| crystal | functional | surface energy [J/m²] |
|---|---|---|
| D03 LaMg3 (111) surface | r²SCAN+rVV10 | 1.11 |